Computed values

When gaseous W(CO)4(CNMe)⁺ (doublet, cation of: tetracarbonyl(methyl isocyanide)tungsten) is calculated with ωB97X-D3(BJ), the maximum net Hirshfeld spin population (α − β) on one metal-bound CO is 0.17 and the Hirshfeld spin population on the methyl isocyanide ligand is 0.06.
We ran ωB97X-D3(BJ) on gaseous Fe(CO)3(NMe3)⁻ (doublet, anion of: tricarbonyl(trimethylamine)iron) and found that its maximum net Hirshfeld spin population (α − β) on one metal-bound CO is -0.08 and its Hirshfeld spin population on the trimethylamine ligand is 0.04.
When gaseous Ni(CO)2(SMe2)⁺ (doublet, cation of: dicarbonyl(dimethyl sulfide)nickel) is calculated with ωB97X-D3(BJ), the maximum net Hirshfeld spin population (α − β) on one metal-bound CO is 0.03 and the Hirshfeld spin population on the dimethyl sulfide ligand is 0.05.
We ran ωB97X-D3(BJ) on gaseous Mo(CO)3(PF3)⁻ (doublet, anion of: tricarbonyl(trifluorophosphine)molybdenum) and found that its maximum net Hirshfeld spin population (α − β) on one metal-bound CO is 0.24 and its Hirshfeld spin population on the trifluorophosphine ligand is -0.01.
When gaseous Ru(dmbd)(CO)3⁺ (doublet, cation of: tricarbonyl(2,3-dimethylbutadiene)ruthenium) is calculated with ωB97X-D3(BJ), the maximum net Hirshfeld spin population (α − β) on one metal-bound CO is 0.07.
We ran ωB97X-D3(BJ) on gaseous Ru(CO)3(thf)⁻ (doublet, anion of: tricarbonyl(tetrahydrofuran)ruthenium) and found that its maximum net Hirshfeld spin population (α − β) on one metal-bound CO is 0.14 and its Hirshfeld spin population on the tetrahydrofuran ligand is 0.05.